Calculated properties

HfTe₂/ML antimonene junction by r²SCAN+rVV10 with HSE06 band edges (remark: this method failed a lab check: a barrier's change between two contacts, against spectra) -> barrier height ΦBn 1.40 eV, barrier height ΦBp 0.0681 eV
MgCl₂(0001) [P3̄m1] grown on K₂PtS₂(011) [Immm] by r²SCAN+rVV10 -> ideal work of separation 0.210 J/m^2, shortest interfacial contact distance 3.21 Å, interfacial dipole energy -0.0908 eV
Ta₃Ti [Immm, no. 71] by DFT (r2SCAN) -> rigidity modulus 46 GPa, Young's modulus E 126 GPa
P21/c La2Si2O7(001) on Pnma CsPbBr3(010) by r²SCAN+rVV10 with HSE06 band edges -> valence-band edge of the film above that of the substrate -2.10 eV, conduction-band edge of the film above that of the substrate 3.18 eV
Ni₂Si(001) [Pnma] grown on CdF₂(111) [Fm3̄m] by r²SCAN+rVV10 -> shortest interfacial contact distance 1.67 Å, interfacial dipole energy 0.252 eV
2D heterostructure GaS/GaSe by r²SCAN+rVV10 with HSE06 band edges -> conduction-band edge of the top layer above that of the bottom layer -0.189 eV
normal spinel magnesium orthostannate [Fd3̄m, no. 227] by DFT (r2SCAN) -> incompressibility 158 GPa
Nd₂O₃(0001) [P3̄m1] grown on NaCl(100) [Fm3̄m] by r²SCAN+rVV10 -> ideal work of separation 0.354 J/m^2, shortest interfacial contact distance 2.53 Å, interfacial dipole energy 0.255 eV
interface of LaGaO₃ with NaSbO₃ on Ba₀.₅Sr₀.₅TiO₃(001) by a dielectric-dependent hybrid with spin–orbit coupling (remark: this method failed a lab check: barrier for electrons) -> conduction-band edge of the second layer above that of the first layer -3.23 eV
Ga₄Ti₈N [P4/mmm, no. 123] by r²SCAN, harmonic -> minimum optical phonon frequency at q = 0 (r2SCAN, imaginary given as negative) 105 cm-1, r2SCAN maximum zone-center phonon frequency without the nonanalytic correction 679 cm-1, r2SCAN frequency of the softest cell-doubling mode (imaginary shown as negative) -58 cm-1, frequency of the most unstable phonon mode from r2SCAN (negative, or 0 if all modes are stable) -58 cm-1, highest lattice vibrational frequency from the r2SCAN meta-GGA 679 cm-1
P41212 SiO2(100) on I-42m Cu2ZnGeSe4(101) by r²SCAN+rVV10 with HSE06 band edges -> valence-band edge of the film above that of the substrate -4.12 eV, conduction-band edge of the film above that of the substrate 2.64 eV
I-42d CuGaSe2(110) on P-4m2 AlGaAs2(100) [zincblende (110)] by r²SCAN+rVV10 -> ideal work of separation 1.54 J/m^2, shortest interfacial contact distance 2.35 Å, interfacial dipole energy 0.0494 eV